{"formula": "Y2Cu3Zn4Al", "sg": "P-4m2", "case": "neutral native Al interstitial, 40-atom cell, from the pure elements", "xc": "r2SCAN+SOC", "remark": "doubtful: it includes the strain energy of another functional's geometry", "formation energy E_f [eV]": 0.62}
{"formula": "Nb2RhCo2", "sg": "P4/mbm", "case": "neutral Nb-on-Rh antisite defect, 30-atom cell, from the pure elements", "xc": "r²SCAN", "formation energy E_f [eV]": 0.86}
{"formula": "HfSn2SiO8", "sg": "Immm", "case": "neutral Li interstitial defect, 24-atom cell, from the pure elements", "xc": "r²SCAN", "formation energy E_f [eV]": 3.14}
{"formula": "HgSnAs2", "sg": "I-42d", "case": "neutral As-on-Hg antisite defect, 32-atom cell, from the pure elements", "xc": "GGA-PBEsol", "formation energy E_f [eV]": 1.25}
{"formula": "ordered PbS0.75Se0.25", "sg": "P2/m", "case": "neutral vacancy on the S sublattice (site 2 of 3), 32-atom cell, from the pure elements", "xc": "HSE", "remark": "doubtful: it includes the strain energy of another functional's geometry", "formation energy E_f [eV]": 2.28}
{"formula": "K2RuBr6", "sg": "C2/m", "case": "neutral H interstitial defect, 36-atom cell, from the pure elements", "xc": "r²SCAN", "formation energy E_f [eV]": 0.27}
{"formula": "ordered Sn0.5Ge0.5", "sg": "Cm", "case": "neutral vacancy on the Ge sublattice (next to 2 Ge and 2 Sn), 36-atom cell, Sn-rich", "xc": "GGA-PBEsol", "formation energy E_f [eV]": 1.29}
{"formula": "Na3NbSe4", "sg": "I-43m", "case": "neutral vacancy on the Na sublattice, 32-atom cell, from the pure elements", "xc": "HSE", "remark": "doubtful: it includes the strain energy of another functional's geometry", "formation energy E_f [eV]": 3.05}
{"formula": "GeSi11", "sg": "P31m", "case": "neutral Si vacancy (site 5 of 5), 36-atom cell, Si-rich", "xc": "rev-vdW-DF2", "remark": "doubtful: it includes the strain energy of another functional's geometry", "formation energy E_f [eV]": 3.16}
{"formula": "CuI3", "sg": "P-1", "case": "neutral vacancy on the Cu sublattice, 32-atom cell, Cu-rich", "xc": "HSE", "remark": "doubtful: it includes the strain energy of another functional's geometry", "formation energy E_f [eV]": 1.06}
{"formula": "ordered ZnSe0.75Te0.25", "sg": "I-42m", "case": "neutral Zn-on-Te antisite defect, 32-atom cell, from the pure elements", "xc": "mBEEF", "remark": "doubtful: it includes the strain energy of another functional's geometry", "formation energy E_f [eV]": 3.90}
{"formula": "LaYP2", "sg": "P4/mmm", "case": "neutral vacancy on the La sublattice, 32-atom cell, from the pure elements", "xc": "DFT-LDA", "remark": "doubtful: it includes the strain energy of another functional's geometry", "formation energy E_f [eV]": 7.37}
{"formula": "Cd2STe", "sg": "R3m", "case": "neutral Cd-on-Te antisite (site 2 of 4), 48-atom cell, from the pure elements", "xc": "DFT-LDA", "remark": "doubtful: it includes the strain energy of another functional's geometry", "formation energy E_f [eV]": 2.80}
{"formula": "Sn3Si13", "sg": "Cm", "case": "neutral Si vacancy (site 5 of 13), 32-atom cell, Si-rich", "xc": "r2SCAN+rVV10", "remark": "doubtful: it includes the strain energy of another functional's geometry", "formation energy E_f [eV]": 1.93}
{"formula": "HfGeO4", "sg": "I41/amd", "case": "neutral O vacancy, 36-atom cell, from the pure elements", "xc": "r2SCAN+rVV10", "formation energy E_f [eV]": 4.10}
{"formula": "Pd3NiSb8", "sg": "R-3", "case": "neutral native Sb interstitial, 24-atom cell, from the pure elements", "xc": "PET-OMAD-S (machine-learned potential)", "remark": "doubtful: the cell, or its vacuum, may be too small for this result", "formation energy E_f [eV]": 2.50}
{"formula": "TiHf2C2N", "sg": "P3m1", "case": "neutral vacancy on the Ti sublattice, 24-atom cell, from the pure elements", "xc": "PET-MAD-S 1.6 (machine-learned potential)", "formation energy E_f [eV]": 6.59}
{"formula": "Nb2Cr3Al", "sg": "R-3m", "case": "neutral Nb-on-Al antisite defect, 24-atom cell, from the pure elements", "xc": "r²SCAN", "formation energy E_f [eV]": 1.71}
{"formula": "Ba3LaRu2O9", "sg": "P63/mmc", "case": "neutral Ru-on-Ba antisite (9-fold site), 30-atom cell, from the pure elements", "xc": "GGA-PBEsol", "remark": "doubtful", "formation energy E_f [eV]": 7.68}
{"formula": "PtPd3Ga4", "sg": "R3", "case": "neutral Pd-on-Pt antisite defect, 32-atom cell, from the pure elements", "xc": "HSE", "remark": "doubtful: it includes the strain energy of another functional's geometry", "formation energy E_f [eV]": 0.07}
{"formula": "ScHfSb", "sg": "P4/nmm", "case": "neutral Sb-on-Sc antisite defect, 24-atom cell, from the pure elements", "xc": "r2SCAN+SOC", "formation energy E_f [eV]": 2.88}
{"formula": "FrK2CrO4", "sg": "I-42m", "case": "neutral Cr vacancy, 32-atom cell, from the pure elements", "xc": "GGA-PBEsol", "formation energy E_f [eV]": 9.72}
{"formula": "La2Au3Zn6", "sg": "P31m", "case": "neutral Au-on-La antisite defect, 33-atom cell, from the pure elements", "xc": "BEEF-vdW", "remark": "doubtful: it includes the strain energy of another functional's geometry", "formation energy E_f [eV]": 1.81}
{"formula": "Bi2STeI2", "case": "neutral vacancy on the Bi sublattice (next to 3 I, 2 S and 1 Te) in a sheet, 36-atom cell, from the pure elements", "xc": "AM05", "remark": "doubtful: it includes the strain energy of another functional's geometry", "formation energy E_f [eV]": 2.33}
{"formula": "NbRu2Fe", "sg": "P4/mmm", "case": "neutral vacancy on the Ru sublattice, 32-atom cell, from the pure elements", "xc": "PET-OMat-S (machine-learned potential)", "formation energy E_f [eV]": 1.61}
{"formula": "Pt4InP", "sg": "P4/mmm", "case": "neutral vacancy on the P sublattice, 24-atom cell, from the pure elements", "xc": "r²SCAN", "formation energy E_f [eV]": 2.85}
{"formula": "Hf4ZrC2N3", "sg": "I4mm", "case": "neutral vacancy on the N sublattice (site 3 of 3), 50-atom cell, from the pure elements", "xc": "GGA-PBEsol", "formation energy E_f [eV]": 3.46}
{"formula": "Sc4Ag2ZnAl", "sg": "R-3m", "case": "neutral Ag-on-Zn antisite defect, 32-atom cell, from the pure elements", "xc": "HSE", "remark": "doubtful: it includes the strain energy of another functional's geometry", "formation energy E_f [eV]": 0.17}
{"formula": "CsAgSnCl6", "sg": "P312", "case": "neutral vacancy on the Cl sublattice, 27-atom cell, from the pure elements", "xc": "HSE", "formation energy E_f [eV]": 2.00}
{"formula": "IrAlF6", "sg": "R-3", "case": "neutral vacancy on the Ir sublattice, 32-atom cell, from the pure elements", "xc": "r2SCAN+D3(BJ)", "formation energy E_f [eV]": 4.52}
{"formula": "YMn4Si2", "sg": "Cmmm", "case": "neutral native Y interstitial, 28-atom cell, from the pure elements", "xc": "SCAN", "remark": "doubtful: it includes the strain energy of another functional's geometry", "formation energy E_f [eV]": 6.92}
{"formula": "Zn2Al3", "sg": "P-3m1", "case": "neutral Zn-on-Al antisite defect (next to 6 Al and 6 Zn), 35-atom cell, Al-rich", "xc": "HSE", "remark": "doubtful: it includes the strain energy of another functional's geometry", "formation energy E_f [eV]": -0.10}